Computed values

Compound  Symmetry  Method  Result  experimental value
gamma-MnO$_2$  C2/m, #12  r2SCAN+U  rate of change of the band gap with pressure 7.0 meV/GPa; computed volumetric deformation potential of the energy gap -1.19 eV; computed volume deformation potential of the minimum direct band gap -1.83 eV; volume scaling exponent of the magnetic moment 0.46; bulk modulus 172 GPa  MnO2 (pyrolusite, P42/mnm): bulk modulus 260 GPa (isothermal)
C$_8$H$_{10}$K$_4$O$_{13}$  C2, #5  r2SCAN+rVV10  rate of change of the band gap with pressure -31.1 meV/GPa; computed volumetric deformation potential of the energy gap 0.87 eV; computed volume deformation potential of the minimum direct band gap 0.62 eV; bulk modulus 28.0 GPa  -
MoYCa$_2$O$_6$  C2/m, #12  r2SCAN+U  rate of change of the band gap with pressure -8.2 meV/GPa; computed volumetric deformation potential of the energy gap 1.22 eV; computed volume deformation potential of the minimum direct band gap 1.05 eV; volume scaling exponent of the magnetic moment 0.36; bulk modulus 149 GPa  -
Ti$_4$ScBiBa$_4$O$_{15}$  Cmmm, #65  r²SCAN  rate of change of the band gap with pressure 12.1 meV/GPa; computed volumetric deformation potential of the energy gap -2.12 eV; bulk modulus 175 GPa  -
Ba4Fe3Se10  P21/c  r2SCAN+rVV10  rate of change of the band gap with pressure -55.5 meV/GPa; computed volumetric deformation potential of the energy gap 2.26 eV; computed volume deformation potential of the minimum direct band gap 2.04 eV; volume scaling exponent of the magnetic moment 0.15; bulk modulus 40.8 GPa  -
Cs$_2$SiTe$_4$  C2/m, #12  r2SCAN+rVV10  rate of change of the band gap with pressure -182 meV/GPa; computed volumetric deformation potential of the energy gap 2.43 eV; computed volume deformation potential of the minimum direct band gap 2.49 eV; bulk modulus 13.3 GPa  -
C14H12F2MgO6  P21/c  r2SCAN+rVV10  rate of change of the band gap with pressure 20.9 meV/GPa; computed volumetric deformation potential of the energy gap -0.32 eV; computed volume deformation potential of the minimum direct band gap -0.57 eV; bulk modulus 15.4 GPa  -
V$_2$O$_9$Se$_2$  P2$_1$/c, #14  r²SCAN  rate of change of the band gap with pressure -43.4 meV/GPa; computed volumetric deformation potential of the energy gap 1.65 eV; computed volume deformation potential of the minimum direct band gap 1.65 eV; bulk modulus 37.9 GPa  -